According to r²SCAN+rVV10, Br1 Cl1 Pu1 (P3m1) has a Fermi-level density of states of 0.46 per eV per atom.
According to DFT (r2SCAN), Cu1 Ga1 Zn3 (Cmcm) has a Fermi-level density of states of 0.20 per eV per atom.
At the r²SCAN+rVV10 level, Ca1 Sb2 Sn2 (R$\bar{3}$m) shows a Fermi-level density of states of 0.061 per eV per atom.
According to DFT (r2SCAN), Au1 V7 (I4/mmm) has a Fermi-level density of states of 0.68 per eV per atom.
At the DFT (r2SCAN) level, Al3 Mo1 Ti2 (Cmmm) shows a Fermi-level density of states of 0.57 per eV per atom.
According to r²SCAN+rVV10, HgIn4Te3 (P2/c) has a Fermi-level density of states of 0.31 per eV per atom.
According to DFT (r2SCAN), TiFe12 (I4/mmm) has a Fermi-level density of states of 0.52 per eV per atom.
At the r²SCAN+rVV10 level, Ba6Te3SI2 (C2/m) shows a Fermi-level density of states of 0.36 per eV per atom.
At the DFT (r2SCAN) level, C15 ZrMo$_{2}$ shows a Fermi-level density of states of 0.50 per eV per atom.
According to DFT (r2SCAN), La2 N3 Ni1 (Immm) has a Fermi-level density of states of 0.23 per eV per atom.
At the DFT (r2SCAN) level, Ge1 La2 Ni1 (Pnma) shows a Fermi-level density of states of 0.58 per eV per atom.
At the DFT (r2SCAN) level, Sc2CuGa (Fm-3m) shows a Fermi-level density of states of 0.53 per eV per atom.
At the DFT (r2SCAN) level, Au3 Cu6 Ge1 (P2$_{1}$/m) shows a Fermi-level density of states of 0.28 per eV per atom.
At the DFT (r2SCAN) level, C3 Ge3 Sc2 V4 (C2/c) shows a Fermi-level density of states of 0.58 per eV per atom.
At the DFT (r2SCAN) level, Ni1 Rh5 Zn4 (P4/mmm) shows a Fermi-level density of states of 0.53 per eV per atom.
According to DFT (r2SCAN), Pd1 Sn4 (P4/nbm) has a Fermi-level density of states of 0.43 per eV per atom.